{"compound": "monoclinic Hf1 Ta2 Te6", "space_group": "C2/m", "system": "at 3 GPa", "method": "rev-vdW-DF2", "DOS within ~0.2 eV of EF [states/eV per atom]": 0.539}
{"compound": "1T-ZrTe2", "space_group": "P-3m1", "system": "uniaxially strained by -0.8% along [1-100]", "method": "rev-vdW-DF2", "DOS within ~0.2 eV of EF [states/eV per atom]": 0.334, "average vF [10⁵ m/s]": 4.848, "total energy per atom referenced to zero strain [meV atom⁻¹]": 0.405, "uniaxial normal stress (compression negative) [GPa]": -0.508}
{"compound": "ScRuCuSn", "space_group": "F-43m", "method": "HSE12s", "DOS within ~0.2 eV of EF [states/eV per atom]": 0.518, "average vF [10⁵ m/s]": 6.066}
{"compound": "monoclinic Fe1 La1 Mg1", "space_group": "C2/m", "system": "at 2 GPa", "method": "BEEF-vdW", "DOS within ~0.2 eV of EF [states/eV per atom]": 1.060}
{"compound": "VFe2Al", "space_group": "Fm-3m", "system": "+1% biaxial strain in the (001) plane, other dimensions held", "method": "DFT (LDA)", "DOS within ~0.2 eV of EF [states/eV per atom]": 0.122, "total energy per atom referenced to zero strain [meV atom⁻¹]": 4.093, "average in-plane stress (tensile positive) [GPa]": 5.889}
{"compound": "PtNi3Si2", "space_group": "P-6m2", "system": "at 1.5 GPa", "method": "SCAN", "DOS within ~0.2 eV of EF [states/eV per atom]": 0.518}
{"compound": "orthorhombic Al5 Co2 Ni1 Pt1 Ru1", "space_group": "Amm2", "method": "optB88-vdW", "DOS within ~0.2 eV of EF [states/eV per atom]": 0.445}
{"compound": "tetragonal Ba1 Ge2 Pd1 Si1", "space_group": "I4mm", "method": "DFT-PBEsol", "DOS within ~0.2 eV of EF [states/eV per atom]": 0.379}
{"compound": "tetragonal Pt4 Rh5", "space_group": "I4/mmm", "method": "DFT-PBEsol", "DOS within ~0.2 eV of EF [states/eV per atom]": 1.706}
{"compound": "Hf2CoGe2", "space_group": "C2/m", "system": "at 15 GPa", "method": "DFT-PBEsol", "DOS within ~0.2 eV of EF [states/eV per atom]": 0.499}
{"compound": "hexagonal Al1 Au2 Zr1", "space_group": "P63/mmc", "system": "-1.6% equibiaxial strain in (0001)", "method": "LAK", "DOS within ~0.2 eV of EF [states/eV per atom]": 0.530}
{"compound": "tetragonal Au1 Ba1 Mg1 Si2", "space_group": "I-4m2", "method": "AM05", "DOS within ~0.2 eV of EF [states/eV per atom]": 0.283}